Simulation summary

## the gas-phase dissociative ionization e⁻ + Ti(CH2tBu)Cl3 → TiCl3 + CH2tBu⁺ (rearranged) + 2 e⁻
PBE0-D3(BJ)//ωB97X-D3(BJ) results
remark: not checked against measurements
0 K thermochemical threshold energy: 8.50 eV

## the gas-phase ion-pair formation e⁻ + YCp2Br → YCp2⁺ + Br⁻ + e⁻
PBE0-D3(BJ)//ωB97X-D3(BJ) results
remark: not checked against measurements
0 K thermochemical threshold energy: 6.33 eV

## gas-phase dissociative ionization e⁻ + AlCl(NMe2) → AlCl + NMe2⁺ (rearranged) + 2 e⁻
B2GP-PLYP-D3(BJ)//ωB97X-D3(BJ) results
remark: not checked against measurements
0 K thermochemical threshold energy: 7.69 eV

## gas-phase dissociative electron attachment e⁻ + Ti(OtBu)4 → Ti(OtBu)3⁻ + OtBu
r2SCAN-D4//ωB97X-D3(BJ) results
remark: not checked against measurements
0 K thermochemical threshold energy: 4.21 eV

## the gas-phase dissociative ionization e⁻ + VEtCl3 → VEtCl2 + Cl⁺ + 2 e⁻
CCSD(T)//ωB97X-D3(BJ) results
remark: not checked against measurements; some of this molecule's thresholds have a large triples correction
0 K thermochemical threshold energy: 16.38 eV

## gas-phase ion-pair formation e⁻ + FeCpEt(CO)2 → FeEt(CO)2⁺ + Cp⁻ + e⁻
ωB97M-V//ωB97X-D3(BJ) results
remark: not checked against measurements
0 K thermochemical threshold energy: 8.27 eV

## gas-phase dissociative ionization e⁻ + NbF5(NHMe2) → NbF4(NHMe2) + F⁺ + 2 e⁻
r2SCAN-D4//ωB97X-D3(BJ) results
remark: not checked against measurements
0 K thermochemical threshold energy: 23.23 eV

## gas-phase dissociative electron attachment e⁻ + SiF3(iPr-amd) → SiF2(iPr-amd) + F⁻, iPr-amd: N,N'-diisopropylacetamidinato
r2SCAN-D4//ωB97X-D3(BJ) results
remark: not checked against measurements
0 K thermochemical threshold energy: 3.45 eV

## gas-phase electron-impact dissociative ionization Cr(C2H4)(CO)4 + e⁻ → C2H4⁺ + Cr(CO)4 + 2e⁻
B2GP-PLYP-D3(BJ)//ωB97X-D3(BJ) results
remark: not checked against measurements
0 K thermochemical threshold energy: 11.86 eV

## gas-phase dissociative ionization e⁻ + CoCp(CO)(NCMe) → CoCp(NCMe)⁺ (rearranged) + CO + 2 e⁻, NCMe: acetonitrile
PBE0-D3(BJ)//ωB97X-D3(BJ) results
remark: not checked against measurements; a ground state's spin is unsure
0 K thermochemical threshold energy: 6.74 eV

## gas-phase dissociative ionization e⁻ + CrCp(NH2) → CrCp⁺ + NH2 + 2 e⁻
CCSD(T)//ωB97X-D3(BJ) results
remark: not checked against measurements
0 K thermochemical threshold energy: 10.18 eV

## capture of a free electron by vapor-phase Fe(CO)4(N2) with dissociation to Fe(CO)3(N2)⁻ + CO
r2SCAN-D4//ωB97X-D3(BJ) results
remark: not checked against measurements; the double hybrid and the other functionals disagree
0 K thermochemical threshold energy: -0.78 eV